DFT results

r2SCAN ΔSCF on HSE06 geometries run on SiO2 on the (001) surface of Si0.75Ge0.25 constrained in plane to the silicon lattice, Si atom (bonded to 3 O at 1.63 to 1.64 Å and 1 Si at 2.27 Å; 1.1 Å from the defect's centre; 0.3 Å into the Si0.75Ge0.25 from the interface) at a regular Si-Si bond (charge 0; 1.4 Å into the Si0.75Ge0.25 from the interface) in a stack (remark: atoms' shifts narrowly missed their lab check; one small model of the interface; the alloy is an ordered stand-in; atoms move off their sites; the frozen core made Si's shifts 12% too large in test molecules) finished: ΔBE (Si 2p, same atom, with defect minus without) = 1.15 eV
HSE06 hybrid DFT run on Mo vacancy in a stack of amorphous Al2O3 between Mo(110) electrodes with 6.2 more O per nm², at interface 1 in the electrode's terminating plane, bound to 6 Mo + 3 O, defect density 8.9×10¹³ per cm² (remark: one site in one model; only its sign was checked against measurements) finished: shift in electron barrier height (positive if the EWF increases) = 0.23 eV